With RPBE on rescaled rev-vdW-DF2 geometries, we obtain for substitutional Ta on one Al site 1.1 Å below the Al-terminated Al3Ta(110) surface (remark: the same calculation in rev-vdW-DF2 missed its lab check on pure metals) a reaction energy ΔE for host + Ta(s) → Ta-substituted host + Al(s) of 0.80 eV and a segregation energy relative to the equivalent site 4.0 Å below the surface (negative if this site is favored) of -0.06 eV.
Calculations on N replacing one Rh atom at a depth of 0.8 Å in Si-terminated RhSi(011) (MnP structure) (axes b < a < c, N relaxes off the site) with RPBE on rescaled rev-vdW-DF2 geometries (remark: the same calculation in rev-vdW-DF2 missed its lab check on pure metals) yield a ΔE_sub (N from NH3(g) − 3/2 H2(g), Rh to Rh(s)) of 3.40 eV and a segregation energy relative to the equivalent site 3.3 Å below the surface (negative if this site is favored) of -0.34 eV.
With r2SCAN+rVV10 on rescaled rev-vdW-DF2 geometries, we obtain for Cl in place of one Si atom 0.4 Å below the Si-terminated NbSi2(10-12) surface (Cl relaxes off the site) (remark: the same calculation in rev-vdW-DF2 missed its lab check on pure metals) a formation energy of substitutional Cl on the Si site relative to HCl(g) − 1/2 H2(g) and Si(s) of -1.20 eV and a segregation energy relative to the equivalent site 4.1 Å below the surface (negative if this site is favored) of -4.08 eV.
Calculations on Ti in place of one Rh atom 4.3 Å below the Al/Rh-terminated RhAl(110) surface with BEEF-vdW on rescaled rev-vdW-DF2 geometries (remark: the same calculation in rev-vdW-DF2 missed its lab check on pure metals) yield a reaction energy ΔE for host + Ti(s) → Ti-substituted host + Rh(s) of 2.37 eV.
Calculations on substitutional tungsten on an niobium site in a-Ni60Nb40 (mean over sites) with RPBE on r2SCAN geometries (remark: not checked against measurements; a learned potential made the glass; only 2 sites gave a value) yield a formation energy of the substitutional atom, bulk W and Nb references of 0.63 eV.
With r²SCAN, we obtain for substitutional gold on an tantalum site in a-Ru50Ta50 (mean over sites) (remark: not checked against measurements; a learned potential made the glass; only 2 sites gave a value) a formation energy of the substitutional atom, bulk Au and Ta references of 0.72 eV.
Calculations on the F_Si defect 3.8 Å beneath the Co/Si-terminated (110) surface of CoSi2 with rev-vdW-DF2 (remark: this method missed its lab check on pure metals) yield a formation energy of substitutional F on the Si site relative to HF(g) − 1/2 H2(g) and Si(s) of 2.82 eV.
Calculations on substitutional B at the Ti site 1.3 Å below the Al-terminated γ-TiAl(110) surface (indices of the four-atom cell) with rev-vdW-DF2 (remark: this method missed its lab check on pure metals; metastable, as a structure with a displaced host atom lies lower) yield a ΔE_sub (B from BH3(g) − 3/2 H2(g), Ti to Ti(s)) of 0.80 eV and a segregation energy relative to the equivalent site 4.2 Å below the surface (negative if this site is favored) of 0.17 eV.
Calculations on N in place of one Ni atom in the top plane of the ferromagnetic Ni(111) surface (N relaxes off the site) with r2SCAN+rVV10 on rescaled rev-vdW-DF2 geometries (remark: the same calculation in rev-vdW-DF2 missed its lab check on pure metals; metastable, as the impurity lies lower away from the site) yield a substitution energy of N for Ni (N referenced to gas-phase NH3 minus 3/2 H2, Ni to ferromagnetic bulk Ni) of 2.10 eV and a segregation energy relative to the equivalent site 4.0 Å below the surface (negative if this site is favored) of -0.94 eV.
Calculations on substitutional O at a site 1.2 Å below the Cu(110) surface (O relaxes off the site) with rev-vdW-DF2 (remark: this method missed its lab check on pure metals; metastable, as a structure with a displaced host atom lies lower) yield a substitution energy of O for Cu (O referenced to gas-phase H2O minus H2, Cu to solid Cu) of 1.03 eV and a segregation energy relative to the equivalent site 3.7 Å below the surface (negative if this site is favored) of -1.49 eV.
Calculations on Cl substituting for one Zr atom at a depth of 1.1 Å in Si-terminated ZrSi2(021) (axes c < a < b, Cl relaxes off the site) with r2SCAN+rVV10 on rescaled rev-vdW-DF2 geometries (remark: the same calculation in rev-vdW-DF2 missed its lab check on pure metals; metastable, as the impurity lies over 1 eV lower away from the site) yield a formation energy of substitutional Cl on the Zr site relative to HCl(g) − 1/2 H2(g) and Zr(s) of 6.10 eV and a segregation energy relative to the equivalent site 4.6 Å below the surface (negative if this site is favored) of 0.34 eV.
Calculations on Zn substituting for one Mo atom at a depth of 5.0 Å in Si-terminated tetragonal MoSi2(112) with r2SCAN+rVV10 on rescaled rev-vdW-DF2 geometries (remark: the same calculation in rev-vdW-DF2 missed its lab check on pure metals) yield a reaction energy ΔE for host + Zn(s) → Zn-substituted host + Mo(s) of 3.71 eV.